Calculated properties

Compound, Symmetry, Method, Bandgap calculated with spin–orbit coupling (SOC) [eV]
Ni3GaTe2 (nickel gallium telluride), "P63/mmc, No. 194", r2SCAN+rVV10, 0.00